{"compound": "hexagonal Co(0001) deposited on hexagonal CuI(0001)B, fit 3", "method": "r2SCAN+rVV10", "remark": "this method failed a lab check: work of separation", "W_sep [J m⁻²]": 1.28}
{"compound": "hexagonal GaS(0001) deposited on rhombohedral NaInSe2(10-11), fit 2", "method": "r2SCAN+rVV10", "W_sep [J m⁻²]": 0.220, "shortest distance across the interface [Å]": 3.06, "interface dipole Δ [eV]": 0.0823}
{"compound": "orthorhombic CaTiO3(010) deposited on cubic SrTiO3(100)", "method": "r2SCAN+rVV10", "W_sep [J m⁻²]": 2.86, "shortest distance across the interface [Å]": 1.92, "interface dipole Δ [eV]": -2.15}
{"compound": "β-Ga2O3/β-Al0.75Ga1.25O3 on β-Al0.75Ga1.25O3(−201)", "method": "a dielectric-dependent hybrid + SOC", "remark": "this method failed a lab check: barrier for holes", "hole barrier from β-Ga2O3 into β-Al0.75Ga1.25O3 [eV]": 0.139}
{"compound": "NaCl-type KH(110) deposited on cubic Ge(110), fit 3", "method": "r2SCAN+rVV10", "W_sep [J m⁻²]": 1.30, "shortest distance across the interface [Å]": 1.62, "interface dipole Δ [eV]": -4.22}
{"compound": "hexagonal close-packed Os(10-10) deposited on body-centered cubic W(110), fit 2", "method": "r2SCAN+rVV10", "W_sep [J m⁻²]": 6.48, "shortest distance across the interface [Å]": 2.51, "interfacial contact potential [eV]": 0.156}
{"compound": "L12 ScRh3(111) deposited on hexagonal WN(0001)", "method": "r2SCAN+rVV10", "W_sep [J m⁻²]": 6.37, "shortest distance across the interface [Å]": 2.61, "interfacial contact potential [eV]": -0.985}
{"compound": "face-centered cubic Al(111) deposited on hexagonal BaAgSb(10-10), fit 2", "method": "r2SCAN+rVV10", "remark": "this method failed a lab check: work of separation", "W_sep [J m⁻²]": 0.798}
{"compound": "junction between In0.5Al0.3125Ga0.1875Sb and Al0.1875In0.8125Sb, (001) orientation, at the in-plane lattice constant of Al0.1875In0.8125Sb", "method": "HSE06 + SOC", "electron barrier from In0.5Al0.3125Ga0.1875Sb into Al0.1875In0.8125Sb [eV]": -0.0560, "hole barrier from In0.5Al0.3125Ga0.1875Sb into Al0.1875In0.8125Sb [eV]": 0.0250, "calculated band gap of In0.5Al0.3125Ga0.1875Sb [eV]": 0.454, "calculated band gap of Al0.1875In0.8125Sb [eV]": 0.423}
{"compound": "rhombohedral InGaZnO4(11-20) deposited on rhombohedral AlF3(01-12)", "method": "r2SCAN+rVV10", "W_sep [J m⁻²]": 0.711, "shortest distance across the interface [Å]": 1.80, "interface dipole Δ [eV]": -2.69}
{"compound": "W3Pt/a-Al2O3 stack", "method": "r2SCAN with HSE06 band edges", "remark": "a learned potential made the glass; doubtful", "Schottky barrier Φ_p [eV]": 3.80}
{"compound": "face-centered cubic Pt(100) deposited on B1 LiH(100)", "method": "r2SCAN+rVV10 with HSE06 band edges", "remark": "this method failed a lab check: a barrier's change between two metals on one substrate", "Schottky barrier Φ_n [eV]": 0.373, "Schottky barrier Φ_p [eV]": 3.59}
{"compound": "In0.4375Al0.375Ga0.1875As/GaAs0.6875Sb0.3125 on InP(001)", "method": "HSE06 + SOC", "electron barrier from In0.4375Al0.375Ga0.1875As into GaAs0.6875Sb0.3125 [eV]": -0.0388, "hole barrier from In0.4375Al0.375Ga0.1875As into GaAs0.6875Sb0.3125 [eV]": -0.533, "calculated band gap of In0.4375Al0.375Ga0.1875As [eV]": 1.20, "calculated band gap of GaAs0.6875Sb0.3125 [eV]": 0.628}
{"compound": "orthorhombic Ca2Ga2O5(010) deposited on monoclinic Nb2O5(100)", "method": "r2SCAN+rVV10", "W_sep [J m⁻²]": 1.63, "shortest distance across the interface [Å]": 1.90, "interface dipole Δ [eV]": -1.04}
{"compound": "cubic LaPb3(111) deposited on hexagonal Zr3Al3C5(0001)", "method": "r2SCAN+rVV10", "W_sep [J m⁻²]": 1.68, "shortest distance across the interface [Å]": 2.80, "interfacial contact potential [eV]": 0.905}
{"compound": "junction between KNb0.75Ta0.25O3 and Pb0.5Sr0.5HfO3, (001) orientation, at the in-plane lattice constant of Pb0.5Sr0.5HfO3", "method": "a dielectric-dependent hybrid + SOC", "remark": "this method failed a lab check: barrier for electrons", "electron barrier from KNb0.75Ta0.25O3 into Pb0.5Sr0.5HfO3 [eV]": 1.96}